C2H5(ads) → CH3(ads) + CH2(ads) on mixed-terminated (N/Ti) TiN(100) / rev-vdW-DF2 (remark: this method missed its lab check) / activation energy from the adsorbed reactant 2.31 eV
amorphous In-Ga-Zn oxide (In:Ga:Zn = 10:1:1), metal with a share of the trapped electrons at an O vacancy (charge 0) / r2SCAN ΔSCF (remark: not checked against measurements; a learned potential made the glass; most sites may ionize in a larger cell; some sites include a lasting rearrangement of the glass) / site-averaged In 3d CLS in 5-fold oxygen coordination (9 sites, site BE minus mean In BE in the defect-free film) -0.29 eV
amorphous In-Ga-Zn oxide (In:Ga:Zn = 1:1:4), Zn atom (bonded to 4 O; to 5 O without the defect; 3.89 Å from the defect) at an O vacancy holding two H (charge 0; as two H on metals; the missing O was bonded to 1 In and 3 Zn; nearest metals Zn at 1.9 Å, Zn at 2.1 Å, Zn at 2.3 Å, In at 2.6 Å and Zn at 3.1 Å) / r2SCAN meta-GGA (remark: not checked against measurements; a learned potential made the glass; with the core hole its sign may differ) / initial-state zinc 1s core-electron binding energy minus its mean value in the film without defects -0.52 eV / ΔEB(Zn 1s, initial state) with respect to the same site in the defect-free cell 0.02 eV
the reaction cymene* + O* → cyclo[C(C(CH3)2)CHCHC(CH3)CHCH]* + OH* on Ru(0001), cymene: p-cymene / rev-vdW-DF2 (remark: not checked against measurements) / reaction energy with each species adsorbed separately 0.08 eV
CH3NCCH2 on Al/Ni-terminated NiAl(110) / rev-vdW-DF2 / r_max(C–N), adsorbate-internal bonds 1.47 angstrom
InBr2 + Br⁻ channel of DEA to gaseous InBr3 / PBE0-D3(BJ)//ωB97X-D3(BJ) (remark: not checked against measurements) / minimum energy thermochemically required for the reaction at 0 K -0.16 eV
hexagonal lanthana, Cr at the La position, charge-state-specific ground-state geometry / HSE06 hybrid DFT (remark: not checked against measurements) / relaxation volume at charge +1, Fermi level at the top of the valence band -0.6 Å3 / defect relaxation volume in charge state +1 at EF = E_CBM 0.2 Å3
clean W(110), reaction Hf(NMe2)4 → C8H23HfN4* + H* (by C-H scission; Hf(NMe2)4 = tetrakis(dimethylamido)hafnium) at a full inhibitor layer of trimethoxy(phenyl)silane (bound by SiPh(OMe)3 → SiC9H13O3* + ½ H2; 1.3 per nm²), cell footprint 1.48 nm², gas pressure set to 10 Pa / transition-state theory on r2SCAN+rVV10 (remark: not checked against measurements; other bonds change too; with estimated vibrations) / common logarithm of the rate coefficient for the reverse process (per second) at 250 °C -1.9
the gas-phase reaction CH3C(O)OH + Si(O)(OSiH3)3 → CH2C(O)OH + Si(OH)(OSiH3)3, second reactant: a molecular model of a non-bridging oxygen, which is an Si-O radical; surface modeled: silica / ωB97X-D3(BJ) / newly formed O–H bond distance in product 2 0.96 angstrom / MBO(O–H) for the new bond in the second product 0.93 / Hirshfeld charge of the reaction-site O atom in the second product -0.31 e
MFM capacitor at V = 0 (film: Pca21 Hf0.5Zr0.5O2 (001), both electrodes: TiN (111) with Ti termination), 8 cation planes thick, ordered alloy, rock-salt TiN strained to fit the film, abrupt single-domain model, polarization counted from cubic fluorite, with 1 O removed for each outermost cation at its top interface, polarized away from the top interface / TASK on r2SCAN+rVV10 geometries (remark: not checked against measurements; the film became distorted at an interface; the reference film became distorted at an interface) / Δ(E_CBM − EF) at the top interface relative to the stoichiometric termination 0.27 eV
the gas-phase dissociation SiH2(OH2) → SiH(OH2) + H / ωB97M-V//ωB97X-D3(BJ) (remark: not checked against measurements) / energy required to break the bond at T = 0 K 3.33 eV
ferrite (iron), Sb at a substitutional site / DFT (PBEsol) (remark: the same calculation in RPBE missed its lab check) / principal value of the isotropic elastic dipole tensor, P (positive = expansive) 12.6 eV
amorphous InGaZnO_x (In/Ga/Zn molar ratio 4/1/1), O atom (bonded to 3 In and 1 Zn; 3.95 Å from the defect) at an O vacancy holding one H (charge -1; as H on metal; the missing O was bonded to 3 In and 1 Ga; nearest metals In at 1.6 Å, In at 1.7 Å, In at 2.5 Å, In at 3.3 Å and In at 3.4 Å) / LAK on r2SCAN geometries (remark: such values missed their lab check; a learned potential made the glass; it may ionize in a larger cell; metals trap two of the electrons, and in HSE06 such forms are almost never as stable as charge +1) / oxygen-17 quadrupolar coupling C_Q 2.82 MHz
zinc-blende InP (space group F-43m), vacancy of P, charge +1, atom: In with 3 P at 2.60 to 2.65 Å and 1 In at 3.27 Å, 2.1 Å from the defect / r2SCAN ΔSCF (remark: such values missed their lab check, which had only other elements; one k-point can split like atoms by about 0.3 eV) / ΔBE(In 3d) vs. defect-free bulk 0.16 eV / initial-state term of ΔEB(In 3d) (defective minus perfect crystal) 0.36 eV / final-state contribution to the In 3d core-level shift relative to the perfect crystal -0.20 eV
OH/NH-covered β-Si3N4(0001), with 6.0 OH nm⁻² and 6.0 NH nm⁻², reaction O-H* + HfCl4 → O-HfCl3* + HCl at a full inhibitor layer of (dimethylamino)trimethylsilane (bound by SiMe3(NMe2) + H* → SiC3H9* + C2H7N; 2.0 per nm²), cell footprint 1.50 nm², gas pressure set to 10 Pa / transition-state theory on r2SCAN+rVV10 (remark: not checked against measurements; from a constrained structure, not a true saddle; the slab has a lower form; with estimated vibrations) / log10 of the net turnover frequency in s⁻¹ at 150 °C, neglecting competing reactions -11.2 / log10 of the net turnover frequency in s⁻¹ at 250 °C, neglecting competing reactions -9.2 / log10 of the net turnover frequency in s⁻¹ at 350 °C, neglecting competing reactions -7.9
HfO2/Ge(001) interface, mean line of the regular O atoms inside the amorphous HfO2 in a stack / PBEsol on HSE06 geometries (remark: one small model of the interface) / std. dev. over atoms of the initial-state O 1s BE shift 0.22 eV
ClF3 adsorption on clean P4_2/mnm TiO2(110), molecular adsorption, coverage 0.87 nm⁻² / r2SCAN+rVV10 (remark: at best metastable, as a reacted form is lower in r2SCAN+rVV10) / surface preparation energy (distortion to the adsorption geometry) 0.30 eV / adsorbate deformation energy 0.30 eV / adsorbate-slab interaction energy, excluding deformation energies -1.53 eV / nonlocal dispersion contribution to the adsorption energy -0.29 eV / adsorption ΔZPE 0.03 eV / highest-frequency harmonic mode of the adsorbate 685 cm⁻¹
alpha-calcium fluoride, As at the Ca position / r2SCAN with HSE06 band edges (remark: such peaks were too low in GaN) / PL peak position for radiative hole capture by the 0 charge state 3.44 eV
formation of [Hf(H2NSO3)(OH)3(H2O)2] from [Hf(OH)4(H2O)2], H2NSO3⁻ and H⁺ in aqueous solution with release of H2O, ligand, in any protonation state: sulfamate / LC-ωPBE-D3(BJ)/SMD//B3LYP-D4 with no outer waters and a literature proton hydration energy (remark: not checked against measurements, and ωB97M-V/SMD's mean absolute error on binding constants is 8.1 log units) / common logarithm of the reaction equilibrium constant at 25 °C 7.8
amorphous InGaZnO_x (In/Ga/Zn molar ratio 2/1/1), In atom (neighbours O at 2.10, 2.12, 2.15, 2.30 and 2.44 Å; nearest metal Ga at 3.16 Å; 4.57 Å from the defect) at an O vacancy (charge +1; the missing O was bonded to 1 In, 1 Ga and 1 Zn; nearest metals Ga at 1.7 Å, In at 1.9 Å, Zn at 2.0 Å, Ga at 3.2 Å and Zn at 3.5 Å) / HSE06 on r2SCAN geometries (remark: a learned potential made the glass; this form is never the stable one in HSE06) / s-projected atomic spin population (PAW sphere) 0.005 electrons / atomic p spin population (PAW sphere) 0.005 electrons / net spin of d character in the atom's projector augmented-wave sphere 0.002 electrons
hexagonal Co (cobalt) (space group P6_3/mmc), decohesion at a (0001) layer of germanium atoms substituting for cobalt, germanium sheet concentration 4.78/nm², equivalent to 1 in every 4 primitive planar cells, neutral supercell, split at an interlayer distance of 1.98 Å / DFT (PBEsol) (remark: this method missed its lab check) / change in relaxed work of separation per Ge atom (bulk-to-surface segregation energy, negative if embrittling) -1.08 eV / change in relaxed work of separation ΔW_sep/W_sep,0 relative to the pure crystal -16.3 %
amorphous In-Ga-Zn oxide (In:Ga:Zn = 1:1:2), O atom (bonded to 1 In, 1 Ga and 1 Zn; 1.81 Å from the defect) at interstitial H (charge +1; as a hydroxyl; nearest metals Ga at 2.4 Å, Ga at 2.6 Å, In at 2.8 Å, Zn at 3.1 Å and In at 3.3 Å) / LAK on r2SCAN geometries (remark: such values missed their lab check; a learned potential made the glass; the sign means little, as η is near 1) / oxygen-17 quadrupolar coupling C_Q 3.46 MHz
a-InGaO (In:Ga = 1:1), Ga atom (bonded to 4 O; 3.83 Å from the defect) at interstitial H (charge -1; as H on metal; nearest metals In at 1.9 Å, In at 2.3 Å, In at 2.7 Å, In at 3.2 Å and Ga at 3.4 Å) / LAK on r2SCAN geometries (remark: such values missed their lab check; a learned potential made the glass; usually not the lowest form at this charge) / NQCC C_Q for Ga-71 13.7 MHz
single Mo adatom on Mo(110) with a 3:1 Mo:Sb mixed surface layer / DFT (PBEsol) (remark: not checked against measurements; the added element's arrangement is assumed) / activation energy for adatom exchange with a surface atom 0.445 eV
amorphous phase of Hf2Si2O5N2, reaction Hf-O + H2O → Hf-OH + H-O of one molecule with one Hf-O bond, at one 1.89 Å bond picked as typical, with the attacked Hf bonded to 3 O and 2 N, and the leaving O to 1 Si and 1 Hf at an angle of 157° to the bond / PBE0-D3(BJ) on r2SCAN+rVV10 geometries (remark: not checked against measurements; a learned potential made the glass; the search is unsure in glasses with a metal) / energy of the molecular precursor state relative to the gas-phase molecule plus the empty glass -0.39 eV
ligand redistribution HfCl4(g) + Zn(C2H5)2(g) → Hf(C2H5)Cl3(g) + Zn(C2H5)Cl(g) / transition-state theory with Eckart tunneling on ωB97M-V//ωB97X-D3(BJ) (remark: not checked against measurements; part of the path wasn't followed, so the barrier may be higher; overstated, as the saddle lies below the reactants) / log10 of the high-pressure-limit rate constant (cm³ molecule⁻¹ s⁻¹) at 100 °C -12.9 / log10 of the high-pressure-limit rate constant (cm³ molecule⁻¹ s⁻¹) at 200 °C -13.5 / log10 of the high-pressure-limit rate constant (cm³ molecule⁻¹ s⁻¹) at 300 °C -13.8 / log10 of the high-pressure-limit rate constant (cm³ molecule⁻¹ s⁻¹) at 400 °C -14.0
reaction CH3CH2C(O)CHCHCHCH* + O* → CH3CHC(O)CHCHCHCH* + OH* on the Rh(111) surface / harmonic transition-state theory on rev-vdW-DF2 (remark: this method missed its lab check on barriers; the barrier may be too low, as DFT didn't follow the whole path) / log10 of the forward reaction rate per site in s⁻¹ at unit coverages and 200 °C 4.4 / log10 of the forward reaction rate per site in s⁻¹ at unit coverages and 300 °C 5.8 / log10 of the forward reaction rate per site in s⁻¹ at unit coverages and 400 °C 6.8 / log10 kb (s⁻¹ per site, unit coverages) at 300 °C 4.3
hydrogenated a-SiCN containing 39 atom % H (Si36N22C28H54 supercell), reaction Si-C + CH3OH → Si-OCH3 + H-C of one molecule with one Si-C bond, single typical site: bond length 1.9 Å, Si under attack with 1 N and 3 C neighbors, departing C with 1 H and 3 Si neighbors and angles to the bond of 104°, 110° and 121° / r2SCAN+rVV10 (remark: not checked against measurements; the glass is a bond-switching model) / energy of the molecular precursor state relative to the gas-phase molecule plus the empty glass -0.54 eV
interstitial H2 molecule in 2:1:3 amorphous In-Ga-Zn oxide (ratio In:Ga:Zn), relative to H2 in the gas phase, for EF at the conduction band minimum / HISS (remark: a learned potential made the glass; not checked against measurements) / standard deviation of the formation energy across sites next to voids where H2 remains intact (q = 0) 0.15 eV
gaseous In(CF3)2, name: bis(trifluoromethyl)indium / ωB97M-V//ωB97X-D3(BJ) / root-mean-square radius of the orbital emptied on vertical ionisation 2.0 angstrom
H3PO4-assisted hydrolysis of the Si–O bond in the SiO2 cluster model Si(OSiH3)(OH)F-OSiH3 in aqueous solution, 3 extra explicit H2O, [etchant] = 1 M, associative pathway / PBE0-D3(BJ)/SMD//B3LYP-D4 (remark: this method missed its lab check; the change with temperature is unreliable) / log10 k (Eyring, per bond, k in s⁻¹, 80 °C, 1 M etchant) 1.5 / log10 k (Eyring, per bond, k in s⁻¹, 160 °C, 1 M etchant) 1.5
single N-for-O substitution in an amorphous oxide with cation composition In:Ga:Zn = 1:3:2, O site originally coordinated by two Ga at 1.84 and 1.85 Å and one Zn at 1.99 Å / HSE06 hybrid DFT (remark: a learned potential made the glass; not checked against measurements, and a related check on crystals missed; a single hole may be bound too weakly; one site in one model) / effective correlation energy U_eff 0.22 eV